triclinic Cr2RuSe4 (space group P-1), 99Ru Mössbauer effect by DFT-r2SCAN -> isomer shift (IS) at the Ru site relative to Ru metal -0.42 mm/s, Mössbauer quadrupole coupling of ruthenium 0.56 mm/s, principal component of the electric field gradient at the ruthenium site 7.27 ×10²¹ V/m², asymmetry parameter of the electric field gradient at Ru 0.37